Simulation summary

We ran r2SCAN meta-GGA on V2Ti3MgSi2O16 (P21/c) and found that its mass density is 3.49 g/cm³, its energy relative to the most stable decomposition products is 87 meV per atom and its energy of cohesion is 6.23 eV atom⁻¹. We ran r2SCAN+rVV10 on In2CdGeP4 (I-42m) and found that its mass density is 4.69 g/cm³, its energy relative to the most stable decomposition products is 6 meV per atom and its energy of cohesion is 3.36 eV atom⁻¹. We ran r2SCAN meta-GGA on Tl2HfO3 (P21/m) and found that its mass density is 8.41 g/cm³, its energy relative to the most stable decomposition products is 63 meV per atom and its energy of cohesion is 5.35 eV atom⁻¹. We ran r2SCAN meta-GGA on Ga6La (Cmcm) and found that its mass density is 6.48 g/cm³, its energy relative to the most stable decomposition products is -21 meV per atom, its energy of cohesion is 3.42 eV atom⁻¹ and its density of states at the Fermi level is 0.14 per eV per atom. We ran r2SCAN+rVV10 on NaGe30MoTe8Se24 (R3m) and found that its mass density is 5.57 g/cm³, its energy relative to the most stable decomposition products is 95 meV per atom and its energy of cohesion is 3.50 eV atom⁻¹. We ran r2SCAN meta-GGA on Au4CuRb (Cmmm) and found that its mass density is 12.39 g/cm³, its energy relative to the most stable decomposition products is 33 meV per atom, its energy of cohesion is 3.23 eV atom⁻¹ and its density of states at the Fermi level is 0.20 per eV per atom. We ran optB86b-vdW on GeS (P-3c1) and found that its mass density is 3.89 g/cm³ and its energy relative to the most stable decomposition products is 40 meV per atom. When GeS (amorphous) is measured, the density is 3.31 g/cm³ (red-brown form, specific gravity). When Mo2Ti3Si3C (P63/mcm) is calculated with r2SCAN meta-GGA, the mass density is 5.88 g/cm³, the energy relative to the most stable decomposition products is -30 meV per atom, the energy of cohesion is 5.98 eV atom⁻¹ and the density of states at the Fermi level is 0.50 per eV per atom. We ran r2SCAN+rVV10 on CrB-type YCo (Cmcm) and found that its mass density is 5.95 g/cm³, its energy relative to the most stable decomposition products is 10 meV per atom, its energy of cohesion is 4.75 eV atom⁻¹ and its density of states at the Fermi level is 0.26 per eV per atom. We ran r2SCAN+rVV10 on NaLiSc2Te4 (Cccm) and found that its mass density is 4.86 g/cm³, its energy relative to the most stable decomposition products is 41 meV per atom and its energy of cohesion is 4.01 eV atom⁻¹. We ran r2SCAN meta-GGA on Ga4Sc2Y (I4/mmm) and found that its mass density is 5.45 g/cm³, its energy relative to the most stable decomposition products is 54 meV per atom, its energy of cohesion is 4.03 eV atom⁻¹ and its density of states at the Fermi level is 0.65 per eV per atom. We ran r2SCAN meta-GGA on Ti3Sc3N5 (P21/c) and found that its mass density is 4.63 g/cm³, its energy relative to the most stable decomposition products is 31 meV per atom, its energy of cohesion is 6.47 eV atom⁻¹ and its density of states at the Fermi level is 0.31 per eV per atom. When CuIrTe2 (Pnnm) is calculated with r2SCAN+rVV10, the mass density is 10.54 g/cm³, the energy relative to the most stable decomposition products is 215 meV per atom, the energy of cohesion is 4.22 eV atom⁻¹ and the density of states at the Fermi level is 0.35 per eV per atom. We ran r2SCAN meta-GGA on TcRaO3 (P63/mmc) and found that its mass density is 8.53 g/cm³, its energy relative to the most stable decomposition products is -93 meV per atom and its energy of cohesion is 5.57 eV atom⁻¹. We ran r2SCAN meta-GGA on Rb2CdO2 (C2/c) and found that its mass density is 4.88 g/cm³, its energy relative to the most stable decomposition products is 9 meV per atom and its energy of cohesion is 2.89 eV atom⁻¹. When AgYTe2 (P-421m) is calculated with r2SCAN+rVV10, the mass density is 6.40 g/cm³, the energy relative to the most stable decomposition products is 2 meV per atom and the energy of cohesion is 4.21 eV atom⁻¹. When it is measured, the density is 6.45 g/cm³ (tetragonal, AgGdTe2 type, X-ray). We ran r2SCAN+rVV10 on Cs6RbSiAs7S15 (P-1) and found that its mass density is 3.40 g/cm³, its energy relative to the most stable decomposition products is 51 meV per atom and its energy of cohesion is 3.39 eV atom⁻¹. When Sc3O4F (Cc) is calculated with r2SCAN meta-GGA, the mass density is 3.66 g/cm³, the energy relative to the most stable decomposition products is 83 meV per atom and the energy of cohesion is 6.90 eV atom⁻¹. When GdAsO4 (I41/amd) is calculated with r2SCAN meta-GGA, the mass density is 6.04 g/cm³, the energy relative to the most stable decomposition products is -198 meV per atom and the energy of cohesion is 5.61 eV atom⁻¹. When Be2SiC2 (P42/nmc) is calculated with r2SCAN meta-GGA, the mass density is 2.84 g/cm³, the energy relative to the most stable decomposition products is 187 meV per atom and the energy of cohesion is 5.61 eV atom⁻¹. We ran r2SCAN meta-GGA on Ti3NbN4 (Cmmm) and found that its mass density is 6.19 g/cm³, its energy relative to the most stable decomposition products is 54 meV per atom, its energy of cohesion is 6.69 eV atom⁻¹ and its density of states at the Fermi level is 0.42 per eV per atom. We ran r2SCAN+rVV10 on TiPb2O6 (Pbcn) and found that its mass density is 8.39 g/cm³, its energy relative to the most stable decomposition products is 2 meV per atom and its energy of cohesion is 4.95 eV atom⁻¹. When RhScGe (P-62m) is calculated with r2SCAN meta-GGA, the mass density is 7.41 g/cm³, the energy relative to the most stable decomposition products is 91 meV per atom, the energy of cohesion is 5.41 eV atom⁻¹ and the density of states at the Fermi level is 0.47 per eV per atom. When CuSb16F47 (P1) (non-spin-polarized) is calculated with optB86b-vdW, the mass density is 4.68 g/cm³.